TlZrTe2 (R-3m, #166), (10-17) face by r2SCAN+rVV10 (remark: perhaps lowered by a distortion) → surface formation energy 0.37 J/m^2
YTa5Ru4 (P4/mmm, #123) by DFT-PBEsol → formation energy per atom -0.32 eV/atom
Sr4Bi2O (I4/mmm, #139) by r2SCAN+rVV10 → mass per unit volume 5.97 g cm⁻³, energy relative to the most stable decomposition products -72 meV atom⁻¹, cohesion energy 3.98 eV/atom
phenakite (Be2SiO4) by DD-r2SCANH → offset of the lowest direct gap above the band gap computed with DD-r²SCANH 0.06 eV
CsNaMg(CO3)2 (R-3, #148) by HSE06+D3 → net spin moment 0.00 μ_B/atom
Hf2Pb2S (P-3m1) by DFT-r2SCAN → theoretical electronic band gap 0.00 eV
Ti(HPO3)2 (P-3, #147) by r2SCAN+rVV10 → net spin moment 0.00 μ_B/atom
zinc defect in GaN by VASP (PBE+U) → base-10 logarithm of the hole capture coefficient -4.74 cm³/s, radiative electron capture coefficient 0.826 10⁻¹³ cm³/s
CaTc3Co3P4 (P-6m2), (20-21) surface by PET-MAD → ETS for N2 dissociation (relaxed and evaluated with an ML potential) 0.08 eV, ΔE_ads of undissociated N2 (relaxed and computed with an ML potential) -1.28 eV, machine-learned force field (MLFF) energy of side-by-side N2 dissociation products at MLFF-optimized geometries -0.73 eV
CuI (dopant: Se, doping density: 10^15.1/cm³, growth: 200 °C at anion share 1) by VASP (PBEsol with hybrid band edges) → log10 p (cm^-3) 19.03, acceptor level measured from the valence-band edge 0.375 eV, log10 of the compensating charge density in cm⁻³ 16.11, supersaturation (μ − μ_sat) -0.000220 eV
Mg4Rh7P6 (Im-3m) by DFT-r2SCAN → mass per unit volume 6.89 g cm⁻³, energy relative to the most stable decomposition products -12 meV atom⁻¹, cohesion energy 4.68 eV/atom, DOS(EF) 0.26 per eV per atom
MgO/NiO/MgO/Ag(100) at −2% strain by VASP (PBE+U) → workfunction 2.99 eV, ordering energy E_order 64.7 meV, interfacial work of separation 0.314 J/m^2
KSrBi2O6 (P2_1/m, #11) by DFT-r2SCAN → formation energy per atom -1.65 eV/atom
La2Rh2Pb (Cmmm, #65) by DFT-r2SCAN → net spin moment 0.00 μ_B/atom
MgRhSb (F-43m, #216) by DFT-r2SCAN → V/N 19.9 Å3/atom
La2TiSeS4 (Pnma, #62) by r2SCAN+rVV10 → net spin moment 0.00 μ_B/atom